monoclinic In2GaAl2N5 (Cm, monoclinic) was studied in PBEsol, where its calculated VBM–CBM gap equals 1.17 eV. Within r²SCAN, cubic MgScZnSn (F-43m, cubic) is found to have a min. optical phonon freq. at Γ (imag. as negative) of 113.0 cm⁻¹. Within GFN1-xTB (tight binding), trigonal GaAl2P3 (P3m1, trigonal) (-2.4% biaxial strain in the (0001) plane) is found to have an atomic volume of 21.0 Å3/atom. tetragonal ScNbMoGa (P4mm, tetragonal) (+0.5% biaxial strain in the (110) plane) was studied in r²SCAN-L, where its atomic volume equals 17.7 Å3/atom.